Computed values

An O atom (bonded to 2 In and 2 Zn at 2.01 to 2.19 Å) in low-density a-InGaZnO4 model with ρ = 5.24 g·cm⁻³ (defect-free, melt-quenched sample 6) was studied in r2SCAN with semicore states (remark: such values missed their lab check; a learned potential made the glass; the sign means little, as η is near 1), where its ¹⁷O NMR quadrupolar coupling parameter C_Q equals -1.77 MHz.